BaSi4O9 (space group P-6c2) by an optimally tuned hybrid (PBE-based, with a spin-orbit correction) -> calculated excess of the least direct gap over the band gap, by the optimally tuned hybrid 0.21 eV